DFT results

Formula  Case  Method  Remark  Result
reactant complex of the gas-phase ligand exchange Ru(C2H5)Cp(CO)2 + AlH3 → RuHCp(CO)2 + AlH2(C2H5)  spin-zero state  ωB97X-D3(BJ)  -  Ru–C distance (bond broken in the reaction) 2.13 Å; MBO of the Ru–C bond that breaks in the reaction 0.91; Al–H distance (bond broken in the reaction) 1.60 Å; MBO of the Al–H bond that breaks in the reaction 0.95; distance between the Ru and H atoms that become bonded in the reaction 4.33 Å; Ru-H MBO (bond formed on reaction) 0.00
slab model of the monoclinic HfO2 (001) surface (P21/c, free-standing, 2 cation layers)  H2O uptake: 2 per 26 Å² per face  LDA on r²SCAN+rVV10 geometries  not checked against measurements; sensitive to the arrangement of H  magnitude of the vacuum potential step across the slab 0.00 eV
amorphous InGaZnO4 of low density (5.53 g/cm³)  In atom (bonded to 6 O; 2.84 Å from the defect) at interstitial H (charge -1; as a hydroxyl; nearest metals Zn at 2.4 Å, Zn at 2.6 Å, In at 2.8 Å, Zn at 3.2 Å and In at 3.3 Å)  r²SCAN  not checked against measurements; a learned potential made the glass; metals trap two of the electrons, and in HSE06 such forms are almost never as stable as charge +1; without the cell's charged background, about 0.2 eV higher per unit of positive charge; with the core hole its sign may differ  initial-state chemical shift of the In 1s binding energy from its mean in the defect-free film 0.12 eV; initial-state contribution to the In 1s binding energy shift, referenced to the same atom with no defect present 0.21 eV
cleavage of the Si–O bond in Si(OH)F2-OH by aqueous HF2⁻  explicit solvation by 3 further H2O, 1 mol dm⁻³ etchant, by an associative mechanism  PBE0-D3(BJ)/SMD//B3LYP-D4  this method missed its lab check  Gibbs free energy of association of the separated reactants into the reactant complex at 25 °C -3.4 kJ/mol; ΔG‡(TS1) vs. separated reactants (Si–F formation, 25 °C) 21.1 kJ/mol; Gibbs free energy at 25 °C of adduct intermediate Int1 referenced to the infinitely separated reactants -4.1 kJ/mol; ΔG(TS2, Si–O formation + H transfer) vs. separated reactants at 25 °C 32.0 kJ/mol; ΔG(separated reactants → adduct Int2) at 25 °C 22.3 kJ/mol; free energy of the third transition state (Si-O bond breaking with hydrogen transfer) with respect to the isolated reactants at 25 °C 35.5 kJ/mol
the reaction Ru(acac)3* → Ru(acac)2* + acac* on Ru(0001) precovered with 5.0 H per nm²  1.59 nm² cell, acac: acetylacetonate  harmonic transition-state theory on r²SCAN+rVV10//rev-vdW-DF2  the same calculation in rev-vdW-DF2 missed its lab check on clean surfaces' barriers; the search may have missed a lower arrangement of the layer; DFT didn't follow the whole path; may be too fast, as any rise to the separated fragments isn't counted  lg(k_fwd/s⁻¹) at 200 °C 8.8; lg(k_fwd/s⁻¹) at 300 °C 9.4; lg(k_fwd/s⁻¹) at 400 °C 9.9
diamond (C)  Cu at a substitutional site (Cu(C)), charge -2, spin 1/2, about Cs symmetry, nucleus: Cu with 6 C at 1.78 to 2.49 Å, part of the defect and with the most spin  DD-PBE0 on HSE06 geometries  not checked against measurements  nuclear quadrupole coupling constant e²qQ/h of ⁶³Cu -138 MHz
reaction SbFBr2⁺(g) → SbBr2⁺(g) + F(g)  -  ωB97M-V//ωB97X-D3(BJ)  not checked against measurements  reaction energy for dissociation at 0 K 2.55 eV
a-In–Ga–Zn–O with cation ratio In:Ga:Zn = 2:1:3  Zn atom (bonded to 4 O; 3.94 Å from the defect) at an O vacancy holding two H (charge 0; as two H on metals; the missing O was bonded to 1 In, 1 Ga and 2 Zn; nearest metals Ga at 1.9 Å, Zn at 2.1 Å, Zn at 2.1 Å, In at 2.4 Å and Zn at 3.3 Å)  r²SCAN  not checked against measurements; a learned potential made the glass; with the core hole its sign may differ  initial-state chemical shift of the Zn 1s binding energy from its mean in the defect-free film 0.79 eV; initial-state contribution to the Zn 1s binding energy shift, referenced to the same atom with no defect present -0.02 eV
O-covered NiAl(110) at a coverage of 26.0 O atoms/nm², starting from the clean surface  0.92 nm² supercell  RPBE//r²SCAN+rVV10  a rebuilt layer, which a real surface needn't reach; r2SCAN+rVV10 missed its lab check on level shifts  electronic work function 7.66 eV; shift in work function (ΔΦ) caused by the surface modification 3.04 eV
monolayer MoS2 with 11.5 S atoms per nm² each replaced by 2 O  reaction S(surface) + 2 H2O(g) → 2 O(surface) + H2S(g) + H2(g), 1.40 nm² supercell  HSE06//r²SCAN+rVV10  not checked against measurements; a rebuilt layer, which a real surface needn't reach  mean ΔE_rxn from zero up to this coverage 2.86 eV; average reaction energy from 8.6 per nm² to this coverage 2.21 eV
Si–Ge bond cleavage in SiH3-GeH3 (a cluster model of SiGe) by HF in aqueous solution  explicit solvation by 3 further H2O, 1 mol dm⁻³ etchant, by an associative mechanism  LC-ωPBE-D3(BJ)/SMD//B3LYP-D4  this method missed its lab check; the change with temperature is unreliable; ωB97M-V's barriers for Ge and SiGe are far above those from measured etch rates  per-bond log10 TST rate (rate in s⁻¹) for 1 M etchant at T = 80 °C -3.2
surface-fluorinated wurtzite ZnO(10-10), θ(F) = 11.9 nm⁻²  ligand transfer F* + In(CH3)3 → CH3* + InF(CH3)2, which hands CH3 to a top Zn atom (originally bonded to 4 F and 1 O), 1.34 nm² supercell  transition-state theory on r²SCAN+rVV10  this method missed its lab check on barriers; a higher saddle may lie on the way; the barrier may be largely the molecule's release from another site; the products lie above the transition state; the surface is metastable, as it has a lower form  log10 k_ads→TS (s⁻¹) at 150 °C, adsorbed state as reactant 9.0; log10 k_ads→TS (s⁻¹) at 250 °C, adsorbed state as reactant 9.8; log10 k_ads→TS (s⁻¹) at 350 °C, adsorbed state as reactant 10.3